DFT results

Formula  Space group  System  observed  Functional  Remark  Result
MgS3Zn2  C222  -  -  SevenNet-0+D3(BJ) (machine-learned potential)  -  formation energy from the elements -1.07 eV/atom
YIrGe2  Cmcm  -  -  r²SCAN  -  formation energy from the elements -0.81 eV/atom
Ag2AuPt  R-3m  [0001] axis strained uniaxially by -2.4%  -  r²SCAN  -  average Poisson strain 0.794 %
GeSiTa4V6  P-3m1  -  -  WC  doubtful: it includes the strain energy of another functional's geometry  formation energy from the elements -0.31 eV/atom
Co2RhSc3  I4/mmm  at p = 1.5 GPa  -  GGA-PBEsol  -  mean density of states in a window of roughly ±0.4 eV centred on EF 0.479 states/eV per atom; spin polarization P close to the Fermi level 4.51 %; highest spin moment of any atom 0.298 μB
Co4FePt6Zn  Pmm2  -  -  HSE  doubtful: the cell isn't fully relaxed  volume 14.2 Å³ per atom
CoScSi2Ta  C2/m  -  -  r²SCAN  -  ρ 7.707 g/cc; mean nearest-neighbour distance 2.402 angstrom; a-axis length 9.500 angstrom; lattice parameter b 3.877 angstrom; lattice parameter c 9.105 angstrom; β (conventional cell) 118.8 deg
Ag2MgSiTe4  I-42m  -  -  PET-OMAD-S (machine-learned potential)  -  bulk modulus B0 44 GPa
Ag2GeNa2Sn  P-6m2  -  -  PBEsol+SOC  -  softest optical mode frequency at q = 0 (negative if unstable) 33.17 cm^-1
CdIn4MgSe8  R3m  -  -  HSE12s  -  calculated min. direct gap 0.605 eV
Cl4Cs2Mn  I4/mmm  -  -  LDA+U  not the ground state  net magnetic moment μ 0.71 μ_B/atom
BO2SeY  Cmc21  [010] axis strained uniaxially by +1.2%  -  GGA-PBEsol  -  volume 19.3 Å³ per atom
C3CdZr4  P63/mmc  -  -  GGA-PBEsol  -  volume 15.3 Å³ per atom
AlAuBaF6  P312  at p = 1.5 GPa  -  GW (G₀W₀@HSE06)  -  calculated min. direct gap 5.495 eV
O8Ta2TiY  P2  -  -  HSEsol  -  highest spin moment of any atom 0.875 μB
HfPd4Sb4Ti2  Ama2  -  -  HSE  -  formation energy from the elements -0.79 eV/atom
Nb2IrGe2  P4/mbm  -  -  r²SCAN  -  mean density of states in a window of roughly ±0.2 eV centred on EF 0.773 states/eV per atom
Mn2P2Ti  I4/mmm  -  -  GGA-PBEsol  -  formation energy from the elements -0.79 eV/atom
Sn3Si2  R3m  +1.6% uniaxial strain along [11-20], other dimensions held  -  r²SCAN  -  mean nearest-neighbour distance 2.582 angstrom; shortest Sn–neighbor distance in the first coordination shell 2.598 angstrom; longest center-to-vertex distance in the Sn coordination polyhedron 2.854 angstrom
Br2FHPb2  P-4m2  -  -  MS2  -  volume 21.6 Å³ per atom
Pb7Se4SnTe4  Pm  -  -  r²SCAN+rVV10  -  volume 31.3 Å³ per atom
Li4Zn3  P6/mmm  -  -  r²SCAN  -  formation energy from the elements -0.17 eV/atom
AgCo4Ru5  P4/mmm  [100] axis strained uniaxially by -2%  -  GGA-PBEsol  -  lattice parameter c 18.65 angstrom; ρ 11.44 g/cc; mean nearest-neighbour distance 2.520 angstrom; shortest Ag–neighbor distance in the first coordination shell 2.541 angstrom; longest center-to-vertex distance in the Ag coordination polyhedron 2.876 angstrom; average Poisson strain 0.614 %
L21 Co2MnSi  -  -  ordered moment 3.6 μB (L21, for Mn)  PBEsol+SOC  -  mean density of states in a window of roughly ±0.2 eV centred on EF 0.300 states/eV per atom; highest spin moment of any atom 2.930 μB; maximum on-site orbital magnetic moment (absolute value) 0.027 μB
AlPo2Tl  I4/mcm  +1.5% (001) biaxial strain  -  HSE  -  calculated min. direct gap 0.766 eV; 50th-percentile optical transition energy 3.681 eV; strain-induced change in total energy 2.156 meV atom⁻¹; mean in-plane stress σ∥ (positive = tensile) 0.662 GPa
Al4As2NP  P3m1  -  -  PET-OMAD-S (machine-learned potential)  without LO-TO splitting  highest-frequency Γ mode without LO–TO splitting 689 cm^-1
Pt5SbSc  P4/mmm  -  -  PBEsol+SOC  -  calculated band gap 0.00 eV
güggenite (Cu2MgO3)  -  [100] axis strained uniaxially by -0.5%  -  r²SCAN  -  strain-induced change in total energy 0.293 meV atom⁻¹; σ_uniaxial (tensile > 0) -1.498 GPa
IrNi7  Fm-3m  [001] axis strained uniaxially by +3%  -  LDA  -  calculated band gap 0.00 eV
S2Zr  P63mc  +0.5% (0001) biaxial strain  -  HSE06+D3  -  out-of-plane strain ε⊥ for the (0001) orientation -0.233 %
Ni7W  Fm-3m  -  -  GGA-PBEsol  -  formation energy from the elements 0.00 eV/atom
Al3GeMnSiY3  P-6  AFM stacking of FM (0001) layers  -  HISS  -  mean density of states in a window of roughly ±0.4 eV centred on EF 0.236 states/eV per atom; highest spin moment of any atom 3.901 μB